Simulation summary

PBEsol gives CsRbLi2Br4 (space group No. 44) an average high-frequency dielectric constant of 2.859 and an isotropically averaged refractive index n(λ → ∞) of 1.691.
PBEsol predicts that SnPb2P2Se6 (space group No. 143) (remark: doubtful) has an average high-frequency dielectric constant of 14.22 and an isotropically averaged refractive index n(λ → ∞) of 3.771.
PBEsol predicts that RbK2Nb3O9 (space group No. 156) has an average high-frequency dielectric constant of 5.476, an isotropically averaged refractive index n(λ → ∞) of 2.340 and a birefringence (ne − no) of -0.102.
PBEsol predicts that CaCdC4N4S4 (space group C2) has an average high-frequency dielectric constant of 3.611 and an isotropically averaged refractive index n(λ → ∞) of 1.900.
HLE16 gives SrMgP2O7 (space group No. 5) an average high-frequency dielectric constant of 2.451 and an isotropically averaged refractive index n(λ → ∞) of 1.565.
PBEsol gives Li4Si2Se3S3 (space group No. 1) an average high-frequency dielectric constant of 4.962 and an isotropically averaged refractive index n(λ → ∞) of 2.228.
PBEsol predicts that Ba2NH (space group No. 164) has an average high-frequency dielectric constant of 7.832 and an isotropically averaged refractive index n(λ → ∞) of 2.799.
PBEsol predicts that Cs2PdTeSe (space group No. 26) has an average high-frequency dielectric constant of 7.274 and an isotropically averaged refractive index n(λ → ∞) of 2.697.
r2SCAN+D3(BJ)-ATM predicts that ThZrTiO6 (space group No. 8) has an average high-frequency dielectric constant of 4.582 and an isotropically averaged refractive index n(λ → ∞) of 2.140.
PBEsol gives NaBaSrO6At (space group No. 216) (remark: doubtful) an average high-frequency dielectric constant of 3.923 and an isotropically averaged refractive index n(λ → ∞) of 1.981.
PBEsol gives B5P2AsBiSb (space group No. 1) an average high-frequency dielectric constant of 11.81 and an isotropically averaged refractive index n(λ → ∞) of 3.437.
PBEsol gives NaAlSnPbO6 (space group No. 146) (remark: doubtful) an average high-frequency dielectric constant of 5.365 and an isotropically averaged refractive index n(λ → ∞) of 2.316.